Computed values

We ran DFT-HSE06 on brownmillerite-type Sr2In2O5 (+1.6% [100] uniaxial strain, lateral dimensions fixed) and found that its calculated band-gap energy is 2.25 eV.
We ran PET-MAD-S 1.6 (machine-learned potential) on ordered Sn0.1Ge0.3Si0.6 in Imm2, #44 and found that its average volume per atom is 22.2 Å³ per atom.
When Mg2CdZnTe4 (magnesium cadmium zinc telluride) in P-4m2, #115 is calculated with PBE0, the calculated minimum direct band gap is 3.042 eV.
We ran vdW-DF-cx on Ta3Nb5Au2 in Amm2 (at 2 GPa) and found that its near-Fermi-level density of states (DOS, window half-width ≈ 0.2 eV) is 0.918 states/eV per atom.
When TiTaSi2 in Immm is calculated with OFR2, the calculated band-gap energy is 0.00 eV.
We ran PET-OMat-S (machine-learned potential) on the Hf-Zr-Ga compound HfZrGa in P63/mmc, #194 and found that its enthalpy of formation is -0.38 eV/atom.
We ran PBEsol+D3(BJ) on ordered Ba0.5Ca0.5O in Pmma, #51 and found that its calculated band-gap energy is 2.12 eV.
We ran DFT-PBEsol on CsRbO (cesium rubidium oxide) in F-43m, #216 and found that its enthalpy of formation is -0.99 eV/atom.